Calculated properties

We ran r²SCAN+rVV10 on an isolated V atom on unsupported graphene with a divacancy whose rim has 4 C sites occupied by O (at the transition state for passing through) (remark: the spin state depends on the k-mesh) and found that its Hirshfeld spin population of V, N↑ − N↓ is 3.20 μB and its net magnetic moment (spin) is 4 μB.